Calculated properties

r²SCAN+SOC run on V2HfTa2C5 (vanadium hafnium tantalum carbide) [R3m, rhombohedral] finished: N(E) within ~0.4 eV of EF = 0.355 states/eV per atom
HSE06 run on Au-In-Sn compound AuInSn [P6_3mc, hexagonal], neutral Sn vacancy, 24-atom supercell finished: N(E) within ~0.4 eV of EF = 0.372 states/eV per atom
GFN1-xTB (tight binding) run on ScZr4Se8 (scandium zirconium selenide) [R-3m, rhombohedral] (remark: doubtful: it relaxed to a cell whose proportions differ from the given one's by over 8%) finished: N(E) within ~0.4 eV of EF = 2.990 states/eV per atom
HSE12s run on Pd7Te (palladium telluride) [Fm-3m, cubic], neutral Pd vacancy (next to 12 Pd), 32-atom supercell finished: N(E) within ~0.4 eV of EF = 0.838 states/eV per atom
r2SCAN run on vanadyl molybdate [P4/n, tetragonal], Nb atom occupying a Mo lattice site, 1 of 4 replaced finished: N(E) within ~0.4 eV of EF = 0.128 states/eV per atom, spin polarization P close to the Fermi level = 97.64 %, net magnetic moment of the simulation cell (spin only) = 3 μB, largest atomic spin magnetic moment = 0.542 μB
PBEsol run on Ru2SrGeP [I4mm, tetragonal], Ca atom occupying a Sr lattice site, with 11.1% calcium finished: N(E) within ~0.4 eV of EF = 0.460 states/eV per atom
r²SCAN+SOC run on Mg-Y-Ir compound MgYIr4 [F-43m, cubic], neutral Ir on the Mg site, 24-atom supercell finished: N(E) within ~0.4 eV of EF = 0.879 states/eV per atom
mBEEF run on SrAgVTe3 (strontium silver vanadium telluride) [P2_1/m, monoclinic] finished: N(E) within ~0.4 eV of EF = 0.503 states/eV per atom, spin polarization P close to the Fermi level = 72.89 %, largest atomic spin magnetic moment = 2.378 μB
r2SCAN run on Al8Cu2Ag2Pt3Ni [Fmm2, orthorhombic] finished: N(E) within ~0.4 eV of EF = 0.280 states/eV per atom, energy of mixing ΔE_mix (reference states: Pt2AgCuAl4 and Ni2AgCuAl4, both in space group Pmm2) = 11.23 meV atom⁻¹
TM run on Al2GeSe [Pmmm, orthorhombic] finished: N(E) within ~0.4 eV of EF = 0.239 states/eV per atom
AM05 run on L12 Ru3Nb, vanadium atom occupying a Nb lattice site, 1 of 8 replaced finished: N(E) within ~0.4 eV of EF = 1.109 states/eV per atom
PBEsol run on HfCoSi [P4/nmm], neutral Si interstitial, 24-atom cell finished: N(E) within ~0.4 eV of EF = 0.561 states/eV per atom
PBEsol run on Y3AlN (yttrium aluminum nitride) [Pm-3m, cubic], Si atom occupying an Al lattice site, 1 of 8 replaced finished: N(E) within ~0.4 eV of EF = 0.404 states/eV per atom
r²SCAN+D3(BJ)-ATM+SOC run on V [Im-3m], Ti substituting for V, 1 in 32 finished: N(E) within ~0.4 eV of EF = 1.575 states/eV per atom
r2SCAN run on Ca-Cu-Al compound CaCu2Al [R-3m, rhombohedral], neutral H at an interstitial site, 32-atom supercell finished: N(E) within ~0.4 eV of EF = 0.395 states/eV per atom
PBEsol run on Pt5ZnAs [P4/mmm] finished: N(E) within ~0.4 eV of EF = 0.466 states/eV per atom